Computed values

According to DFT (r2SCAN), LiHf20Ag3Sn12 [P-31m] has a formation enthalpy of -0.36 eV per atom.

At the DFT (r2SCAN) level, Hg6Cd [P4/mmm] shows a formation enthalpy of 0.04 eV per atom.

According to DFT (r2SCAN), Y3Cu2 [Cmmm] has a formation enthalpy of -0.16 eV per atom.

According to DFT (r2SCAN), Ti2Mo [I4/mmm] has a formation enthalpy of -0.04 eV per atom.

At the HSE06+D3 level, Ge3As2Se6 [R-3m] shows a formation enthalpy of -0.16 eV per atom.

According to DFT (r2SCAN), MgCu2-type ZrW2 has a formation enthalpy of -0.14 eV per atom.

At the DFT (r2SCAN) level, Ir4Al13 [C2/m] shows a formation enthalpy of -0.67 eV per atom.

According to DFT (r2SCAN), Sc3Ge2 [P4/mbm] has a formation enthalpy of -0.84 eV per atom.

According to DFT (r2SCAN), Ga7AlP8 [F-43m] has a formation enthalpy of -0.55 eV per atom.

At the hybrid DFT (HSE06) level, BaMo(PO4)2 [C2/m] shows a formation enthalpy of -2.51 eV per atom.

According to HSE06+D3, HgIn4As4Se [R3m] has a formation enthalpy of -0.29 eV per atom.

According to r2SCAN+rVV10, BTe [P6_3/mmc] has a formation enthalpy of 0.16 eV per atom.